Calculated properties

[r2SCAN+U] tetragonal nickel niobium oxide (NiNbO4) (#109): V/N = 11 A^3/atom
[r2SCAN+U] tetragonal lutetium copper oxide (Lu2CuO4) (#139): V/N = 12 A^3/atom
[DFT (r2SCAN)] orthorhombic yttrium silver sulfide (YAgS2) (#74): V/N = 22 A^3/atom
[DFT (r2SCAN)] orthorhombic barium copper silicide (Ba3CuSi2) (#62): V/N = 33 A^3/atom